{"compound": "Cu at the Σ13 (31-40)[0001] symmetric tilt grain boundary in hcp Ru", "system": "substituting on the most open Ru site, one solute atom per 0.83 nm²", "method": "r2SCAN", "remark": "this method missed its lab check", "segregation energy from a substitutional site in bulk Ru (negative if bound) [eV]": -0.45}